harmonic transition-state theory on r2SCAN+rVV10//rev-vdW-DF2 run on the reaction MoO(CH3)Cl3* + H* → MoOCl3* + CH4* on Mo(321) (remark: the same calculation in rev-vdW-DF2 missed its lab check on barriers; only an estimate, as no saddle converged; further bonds break past the saddle) finished: log10 of the forward rate constant in s⁻¹ (200 °C, per site at unit coverages) = 4.2, log10 of the forward rate constant in s⁻¹ (300 °C, per site at unit coverages) = 5.9, log10 of the forward rate constant in s⁻¹ (400 °C, per site at unit coverages) = 7.1, log10 of the backward rate constant in s⁻¹ (300 °C, per site at unit coverages) = 3.2
harmonic transition-state theory on rev-vdW-DF2 run on surface step Ru(OH)* + H* → Ru* + H₂O* on a Ru(101̄5) surface (remark: this method missed its lab check on barriers; the saddle is only one stage's, and another may be higher; DFT didn't follow the whole path) finished: log10 of the forward rate constant in s⁻¹ (200 °C, per site at unit coverages) = -1.1, log10 of the forward rate constant in s⁻¹ (300 °C, per site at unit coverages) = 1.5, log10 of the forward rate constant in s⁻¹ (400 °C, per site at unit coverages) = 3.3, log10 of the backward rate constant in s⁻¹ (300 °C, per site at unit coverages) = 7.9
harmonic transition-state theory on r2SCAN+rVV10//rev-vdW-DF2 run on dissociation of adsorbed BH₂Cl into adsorbed BH₂ and Cl on Rh(211) (remark: the same calculation in rev-vdW-DF2 missed its lab check on barriers; the slab's lower magnetic state isn't used) finished: log10 of the forward rate constant in s⁻¹ (200 °C) = 10.1, log10 of the forward rate constant in s⁻¹ (300 °C) = 10.6, log10 of the forward rate constant in s⁻¹ (400 °C) = 11.0, log10 of the backward rate constant in s⁻¹ (300 °C, per site at unit coverages) = 3.0, log10 of the reaction probability per collision from the gas (300 °C) = 0.0